Calculated properties

At the r²SCAN level, an O atom (bonded to 2 Ga and 1 Zn; 3.90 Å from the defect) at interstitial H (charge -1; as a hydroxyl; nearest metals Ga at 2.4 Å, Ga at 2.6 Å, Ga at 2.9 Å, Zn at 3.0 Å and Ga at 3.1 Å) in amorphous gallium zinc oxide with an atomic Ga:Zn ratio of 2:1 (remark: not checked against measurements; a learned potential made the glass; metals trap two of the electrons; without the cell's charged background, about 0.2 eV higher per unit of positive charge; with the core hole its sign may differ) shows an initial-state O 1s core-level shift (CLS) from the mean O binding energy in the defect-free film of 0.53 eV and an initial-state O 1s core-level binding energy shift relative to the same atom in the defect-free structure of 0.34 eV. At the r²SCAN level, an O atom (bonded to 1 Ga and 2 Zn; 2.69 Å from the defect) at an O vacancy holding one H (charge -1; as H on metal; the missing O was bonded to 1 Ga and 3 Zn; nearest metals Ga at 1.7 Å, Zn at 1.9 Å, Zn at 2.1 Å, Zn at 2.3 Å and Ga at 3.5 Å) in amorphous gallium zinc oxide with an atomic Ga:Zn ratio of 1:2 (remark: not checked against measurements; a learned potential made the glass; metals trap two of the electrons, and in HSE06 such forms are almost never as stable as charge +1; without the cell's charged background, about 0.2 eV higher per unit of positive charge; with the core hole its sign may differ) shows an initial-state O 1s core-level shift (CLS) from the mean O binding energy in the defect-free film of -0.34 eV and an initial-state O 1s core-level binding energy shift relative to the same atom in the defect-free structure of -0.30 eV. At the r²SCAN level, an O atom (bonded to 2 In and 2 Zn; 3.78 Å from the defect) at an O vacancy with one H 3.7 Å away (charge -1; as H on metal; the missing O was bonded to 1 In and 2 Zn; the metals nearest to the vacant site are In at 1.7 Å, Zn at 1.8 Å, Zn at 1.9 Å, Zn at 2.5 Å and Zn at 3.2 Å) in a-InGaZnO4 (low density, 5.24 g/cc) (remark: not checked against measurements; a learned potential made the glass; metals trap two of the electrons, and in HSE06 such forms are almost never as stable as charge +1; without the cell's charged background, about 0.2 eV higher per unit of positive charge; with the core hole its sign may differ) shows an initial-state O 1s core-level shift (CLS) from the mean O binding energy in the defect-free film of -0.58 eV and an initial-state O 1s core-level binding energy shift relative to the same atom in the defect-free structure of -0.13 eV. According to r²SCAN, an O atom (neighbours Ga at 1.89 Å (which has 6 O), In at 2.23 Å (6 O), In at 2.26 Å (6 O), In at 2.28 Å (4 O); 3.51 Å from the defect) at an O vacancy (charge 0; the missing O was bonded to 2 In and 2 Ga; nearest metals In at 1.7 Å, Ga at 1.7 Å, In at 2.1 Å, Ga at 2.9 Å and Ga at 3.6 Å) in amorphous In-Ga oxide (In:Ga = 2:1) (remark: not checked against measurements; a learned potential made the glass; includes a lasting rearrangement of the glass; with the core hole its sign may differ) has an initial-state O 1s core-level shift (CLS) from the mean O binding energy in the defect-free film of -0.31 eV and an initial-state O 1s core-level binding energy shift relative to the same atom in the defect-free structure of -0.46 eV.